{"formula": "cubic La2O3", "sg": "Ia-3", "case": "B on O's site", "xc": "DD-RSH-CAM", "d_min(B–O), q = +1 [Å]": 1.38, "B dopant offset from the lattice site at q = +1 [Å]": 2.51, "d_min(B–O), q = -1 [Å]": 1.55, "B dopant offset from the lattice site at q = -1 [Å]": 1.93, "d_min(B–La), q = -2 [Å]": 2.45, "B dopant offset from the lattice site at q = -2 [Å]": 0.46}
{"formula": "pristine bixbyite-type Y2O3(111)", "case": "Cl atom (bonded to 3 Y of the surface) of reacted HfCl4 (split into Cl3Hf (on O and Y) and Cl (on Y)), surface concentration Γ = 0.52 nm⁻²", "xc": "HSE06 ΔSCF on r2SCAN+rVV10 geometries", "remark": "not checked against measurements; other products may be lower", "Cl 2p3/2 XPS chemical shift referenced to the Cl atom bonded to Hf in the free HfCl4 molecule [eV]": -3.07}
{"formula": "non-crystalline In–Ga–Zn oxide with [In]:[Ga]:[Zn] = 3:2:1", "case": "In atom (bonded to 5 O; to 6 O without the defect; 2.30 Å from the defect) at an O vacancy (charge 0; the missing O was bonded to 3 In; nearest metals In at 1.7 Å, In at 2.0 Å, In at 2.3 Å, Ga at 3.0 Å and Ga at 3.5 Å)", "xc": "r2SCAN", "remark": "such values missed their lab check, which had only other elements; a learned potential made the glass", "¹¹⁵In NQCC (C_Q) [MHz]": 224, "electric-field-gradient (EFG) asymmetry η": 0.54}
{"formula": "α-cristobalite SiO2 (101) with silanol number αOH = 4.9 nm⁻² (single silanols)", "case": "C atom (in C5H12CuNO; bonded to 2 H, N and C) of the adsorbed product of the step O-H* + Cu(dmap)2 → O-Cu(dmap)* + Hdmap (dmap = 1-dimethylamino-2-propoxo), surface concentration Γ = 0.61 nm⁻²", "xc": "r2SCAN ΔSCF on r2SCAN+rVV10 geometries", "remark": "not checked against measurements; the product may have lower forms", "C 1s binding energy shift relative to C bonded to 4 H in gas-phase CH4 [eV]": 1.12, "initial-state contribution to the C 1s core-level shift relative to C bonded to 4 H in gas-phase CH4 [eV]": 2.76, "final-state component ΔE_final of the C 1s shift from C bonded to 4 H in CH4 gas [eV]": -1.64}
{"formula": "amorphous Ga-Zn oxide (Ga:Zn = 5:1)", "case": "O atom (bonded to 2 Ga and 1 Zn; 3.02 Å from the defect) at interstitial H (charge +1; as a hydroxyl; nearest metals Ga at 2.3 Å, Ga at 2.4 Å, Ga at 2.6 Å, Zn at 2.6 Å and Ga at 3.1 Å)", "xc": "HSE06 on r2SCAN geometries", "remark": "such values missed their lab check; a learned potential made the glass; the sign means little, as η is near 1", "nuclear quadrupole coupling constant C_Q of ¹⁷O [MHz]": 5.30}
{"formula": "intermediate in the insertion channel leading to CH3B(CH3)GeH2CH3 in the gas-phase B(CH3)3 + GeH2 reaction", "case": "singlet state, after bond formation but before bond cleavage", "xc": "ωB97X-D3(BJ)", "entropy relative to the separated reactants at 298 K and 1 bar [J/(mol K)]": -168.8, "internuclear distance R(B–H) of the additional bond between the two reactant fragments [Å]": 1.37, "MBO of the extra B–H bond between the two reactants": 0.43, "overall charge on the first reactant's atoms by Hirshfeld (stockholder) partitioning [e]": -0.10}
{"formula": "cubic InP", "sg": "F-43m", "case": "N_i defect, uncharged, spin moment 1 μB per defect, 1e20 defects per cm³", "xc": "r2SCAN + T-matrix and Boltzmann transport", "remark": "this method missed its lab check; leaves out scattering by the defect's spin or reorientation; rough, as an atom is too loosely held to be harmonic", "lattice thermal conductivity κL at 200 K [W m⁻¹ K⁻¹]": 33.9, "lattice thermal conductivity κL at 400 K [W m⁻¹ K⁻¹]": 19.1, "lattice thermal conductivity κL at 600 K [W m⁻¹ K⁻¹]": 13.4}
{"formula": "Ti/C co-doped Al0.75Sc0.25N (8.33% Ti on metal sites, 8.33% C on anion sites) constrained to the flat-layered hexagonal geometry", "case": "cell and ions relaxed to zero stress, single Al32Sc12Ti4C4N44 SQS cell", "xc": "r2SCAN+rVV10", "remark": "not checked against measurements", "ΔE vs. wurtzite (B4) [meV per formula unit]": 87.5}
{"formula": "vacant oxygen site near the boundary between amorphous Al2O3 and the (-201) face of β-phase Ga2O3", "case": "3.1 Å into the amorphous Al2O3 from interface 1, total charge +2, reaction: H in the O vacancy + H on a nearby anion → the vacancy + H2", "xc": "HSE06", "remark": "one path at one site in one model; not checked against measurements", "Ea,fwd [eV]": 0.17, "backward barrier [eV]": 0.22, "energy difference between final and initial states, E_f − Ei [eV]": -0.06}
{"formula": "interstitial-type O defect near the interface of an orthorhombic HfO2(100) layer on non-crystalline SiO2", "case": "0.1 Å into the orthorhombic HfO2 from interface 1, bonded to 4 Hf at charge +1, bonded to 3 Hf at charge -2, Fermi level at the VBM of orthorhombic HfO2, against O2 molecules", "xc": "HSE06", "remark": "one site in one model; its depth differs with its charge; not checked against measurements", "E_form(q = -1) [eV]": 4.54, "E_form(q = -2) [eV]": 6.43}
{"formula": "atomic B adlayer on Rh(100)", "case": "periodic surface cell of 1.16 square nanometres", "xc": "RPBE//rev-vdW-DF2", "remark": "the surface itself rearranges; the thin slab's top layer has slid", "average formation energy per adsorbate at a coverage of 13.8 nm⁻², relative to gas-phase BH3 and H2 [eV]": -1.69}
{"formula": "hydroxylated alpha-Al2O3 (0001) carrying 15.3 × 10¹⁴ bridging OH/cm²", "case": "band of the C-C stretch of CH2 bonded to C and Ru (mixed with the C-C stretch of CH3 bonded to C; the lower in wavenumber of 2 such; one mode per cell) at the reacting site after the step Ru(dmbd)(CO)3 → Ru(dmbd)(CO)2* + CO (dmbd = 2,3-dimethylbutadiene), slab model with a cell area of 1.4 nm²", "xc": "r2SCAN+rVV10", "remark": "the product may have lower forms", "average length of the bonds undergoing the stretching vibration [Å]": 1.437, "longitudinal Cartesian force constant between the bonded atoms [eV/Å²]": 27.0, "proportion of the band due to the named motion [%]": 46}
{"formula": "an O vacancy holding one H in amorphous In-Ta oxide (In:Ta = 5:1)", "case": "Fermi level at the conduction band minimum, against ½O2 and ½H2", "xc": "r2SCAN", "remark": "a learned potential made the glass; not checked against measurements; single trapped electrons weren't searched, and may be lower in hybrids; at some sites another trap is over 1 eV lower", "std. dev. of formation energy over sites, q = -1 [eV]": 0.60}
{"formula": "non-crystalline In–Ga–Zn oxide with [In]:[Ga]:[Zn] = 2:1:3", "case": "In atom (with a share of the trapped electrons; neighbours O at 2.13, 2.36, 2.37 and 2.41 Å; nearest metal Zn at 3.17 Å; 2.02 Å from the defect) at an O vacancy (charge 0; the missing O was bonded to 2 In and 1 Zn; nearest metals In at 2.0 Å, Zn at 2.3 Å, In at 2.6 Å, Zn at 2.6 Å and In at 3.0 Å)", "xc": "r2SCAN ΔSCF", "remark": "not checked against measurements; a learned potential made the glass; it may ionize in a larger cell", "In 3d core-level binding energy shift relative to the In average in the defect-free film [eV]": -0.71}
{"formula": "hexagonal Ti2AlN", "sg": "P6_3/mmc", "case": "vacancy-mediated Cr diffusion, substituting for Al, as a complex with a vacant Al site", "xc": "RPBE on r2SCAN geometries", "remark": "not checked against measurements", "binding energy of the solute–vacancy pair (positive values mean binding) [eV]": -0.03}
{"formula": "ZrSiO4", "sg": "I41/amd", "case": "vacancy of O next to a vacancy of Si, charge -1, spin 1/2, about C1 symmetry, nucleus: Zr with 8 O at 2.00 to 2.40 Å, 2.15 Å from the atom with the most spin", "xc": "r2SCAN on HSE06 geometries", "remark": "this charge is never the stable one", "quadrupole interaction constant eQV_zz/h for zirconium-91 [MHz]": 14.1, "Voronoi spin population of the atom [electrons]": -0.007}
{"formula": "wurtzite AlN with Zn on 16.7% of the cation sites and Ti on 16.7% of the cation sites", "case": "(0001) film at -1% biaxial strain, one quasi-random Al32Zn8Ti8N48 cell, lowest unconstrained path found for polarization reversal in 48 formula units", "xc": "HSE06 on r2SCAN+rVV10 geometries", "theoretical band gap (at the transition state) [eV]": 2.12}
{"formula": "the aqueous reaction CH3C(O)OOH + SiH2(OH)2 → CH3COOH + SiH(OH)3", "case": "undissociated molecules at 1 mol/L in pure water, no explicit solvent", "xc": "ωB97M-V/C-PCM//B3LYP-D4", "remark": "checked against only a few measurements", "change in Gibbs energy on reaction at 25 °C [kJ mol⁻¹]": -448.0}
{"formula": "HfO2:In (Pca2₁, 6.25% cation-site substitution, 1.56% of O sites vacant for charge balance)", "case": "εxx = εyy = -2% referred to the polar phase's (111) plane, this phase's own lowest-energy orientation, one SQS realization, Hf30In2O63", "xc": "PBEsol", "remark": "not checked against measurements", "ΔE vs. polar Pca21 film [meV per formula unit]": -0.1}
{"formula": "F-43m InAs containing 5.6×10²⁰ cm⁻³ of Cl_As defects (3.12% of As sites)", "case": "periodic array of neutral dopants, at the undoped r2SCAN+rVV10 lattice, site symmetry mm2, no spin-orbit coupling", "xc": "HSE06 on r2SCAN geometries", "remark": "not checked against measurements", "theoretical energy gap of the pure host crystal [eV]": 0.381}
{"formula": "supported Sn_3 on the bare CoSi2(111) surface terminated by the Si-Co-Si trilayer", "case": "no reaction with the surface", "xc": "r2SCAN+rVV10", "remark": "this method missed its lab check", "ΔE(upright or heaped − flat-lying) [eV]": 1.60}
{"formula": "H at an interstitial site in amorphous In-Ga-Zn oxide (In:Ga:Zn = 1:4:1 at. ratio)", "case": "structure 2, 174 atoms per cell", "xc": "HISS + transition-state theory with r2SCAN prefactors", "remark": "a learned potential made the glass; the activation energy is too high, to judge by measurements", "lg(D / cm² s⁻¹) at 100 °C, Fermi level at EC, with trapping at charge -1": -26.3}
{"formula": "HfZrO4", "sg": "Pc", "case": "S on O's site, polar orthorhombic phase, Hf and Zr in alternate (001) planes, charge -1, spin 1/2, on the O site with 1 Hf and 2 Zr at a mean 2.11 Å, about C1 symmetry, nucleus: Zr with 7 O at 2.01 to 2.34 Å, 3.83 Å from the atom with the most spin", "xc": "HSE06", "remark": "hardly checked against measurements for such a metal; much of the isotropic part may be the PAW potential's error; the isotropic part is numerically unsure by about 3 MHz; the orbital term is left out, and may be large; the isotropic part lacks core polarization", "A(⁹¹Zr) principal value (smallest in magnitude) [MHz]": 3.61, "zirconium-91 principal hyperfine coupling (intermediate in magnitude) [MHz]": 4.97, "zirconium-91 principal hyperfine coupling (largest in magnitude) [MHz]": 6.57}
{"formula": "non-crystalline In–Ga–Zn oxide with [In]:[Ga]:[Zn] = 4:1:1", "case": "O atom (of a hydroxyl; neighbours Ga at 1.93 Å (which has 5 O), In at 2.25 Å (6 O); H at 0.971 Å; 0.97 Å from the defect) at interstitial H (charge +1; as a hydroxyl; nearest metals Ga at 2.3 Å, Ga at 2.6 Å, In at 2.7 Å, Zn at 3.2 Å and In at 3.2 Å), broadened by 1 eV, energy scale aligned to the experimental peak of ZnO", "xc": "r2SCAN with a full core hole", "remark": "such values missed their lab check; a learned potential made the glass", "photon energy at which the O K-edge absorption cross section first reaches 0.25 Mb [eV]": 533.87, "center of mass of the O K-edge XAS spectrum between 528 and 548 eV [eV]": 539.58, "oxygen K-edge absorption peak energy (1st of 3 peaks) [eV]": 535.6, "photon energy of O K-edge absorption peak 2 of 3 [eV]": 540.0, "energy of the 3rd of 3 peaks in the O K-edge XAS spectrum [eV]": 542.1}